DFT results

compound & case & theory & remark & relative energy of OH beside two trapped electrons with respect to the hydride (q = -1) [eV] \\
\hline
interstitial H in amorphous Sn-Zn oxide (Sn:Zn = 1:2) & mean over sites & HISS & a learned potential made the glass; not checked against measurements; some of its traps are shallow in r2SCAN, and may ionise in a larger cell & -0.60 \\